Simulation summary

Formula; Space group; System; Theory; Remark; Result
Nb2Co3Al; P4/mmm, no. 123; (110) biaxial strain, ε = +3%; r²SCAN; -; "density of states within about 0.2 eV of the Fermi level 0.837 states/eV per atom; energy relative to the unstrained cell 17.58 meV/atom; mean in-plane stress, positive in tension 7.153 GPa"
PdNb2Se6; C2/m, no. 12; (100) biaxial strain, ε = -1.5%; vdW-DF-cx; -; density of states within about 0.2 eV of the Fermi level 0.527 states/eV per atom
Ba2PdNiSb2; P-6m2; -; WC; -; "density of states within about 0.2 eV of the Fermi level 0.910 states/eV per atom; largest spin moment on one atom 0.000 μB"
FeSi; P21/c, no. 14; -; GGA-PBEsol; -; "density of states within about 0.2 eV of the Fermi level 0.899 states/eV per atom; spin polarisation near the Fermi level -22.05 %; largest spin moment on one atom 0.802 μB"
BaAgCuBi2; P4/nmm, no. 129; -; r²SCAN; -; density of states within about 0.2 eV of the Fermi level 0.379 states/eV per atom
ZrPtAl; P-62m, no. 189; -; HSE12s+SOC; doubtful: the average over energy may be far from the value at the Fermi level itself, and can even change the other way; density of states within about 0.2 eV of the Fermi level 0.509 states/eV per atom
Pt3SSe2Te3; P3m1, no. 156; -; DFT-LDA; -; density of states within about 0.2 eV of the Fermi level 0.337 states/eV per atom
Tl2CuCl2Br2; I4/mmm, no. 139; (110) biaxial strain, ε = +2%; GGA-PBEsol; -; "density of states within about 0.2 eV of the Fermi level 0.476 states/eV per atom; energy relative to the unstrained cell 3.358 meV/atom; mean in-plane stress, positive in tension 1.054 GPa"